Within r2SCAN, TiGeSi (space group Imm2, orthorhombic) is found to have a cell volume per atom of 15.0 A^3/atom.

Within r2SCAN, LaHfP$_2$ (space group R$\bar{3}$m, rhombohedral) is found to have a cell volume per atom of 22.1 A^3/atom.

Within HISS+SOC, NbRuCu (space group P63/mmc) is found to have a cell volume per atom of 14.1 A^3/atom.

Au$_3$CuAg$_2$ (space group C2/m, monoclinic) (-1.5% uniaxial strain along [010]) was studied in EAM (force field), where its cell volume per atom equals 16.0 A^3/atom.

Within SCAN, Nb$_3$Ru (space group Fm$\bar{3}$m, cubic) is found to have a cell volume per atom of 16.5 A^3/atom.

SrCaI$_4$ (space group P2/m, monoclinic) was studied in rev-vdW-DF2, where its cell volume per atom equals 43.0 A^3/atom.

Ba$_6$ZrSe$_6$S$_2$ (space group I4/mmm, tetragonal) was studied in PET-OMAD-S+D3(BJ) (machine-learned potential), where its cell volume per atom equals 33.5 A^3/atom.

Within PET-OMat-S (machine-learned potential), Mg$_2$Pt$_2$Ga (space group C2/m, monoclinic) is found to have a cell volume per atom of 17.8 A^3/atom.

WNb$_2$ (space group P$\bar{1}$, triclinic) was studied in HISS, where its cell volume per atom equals 17.0 A^3/atom.

Mg$_2$YPd$_2$ (space group I4/mmm, tetragonal) was studied in AM05, where its cell volume per atom equals 19.8 A^3/atom.

Within WC, Nb$_3$CoAl$_3$Si$_2$ (space group P$\bar{6}$2m, hexagonal) is found to have a cell volume per atom of 14.6 A^3/atom.

Pd$_2$CdCu$_3$ (space group P4/mmm, tetragonal) was studied in PBEsol, where its cell volume per atom equals 13.7 A^3/atom.